We ran r2SCAN on Rb substituting for Cs in Cs2KNiF6 (Fm-3m) (1 in 8) and found that its substitution energy is -0.3 eV.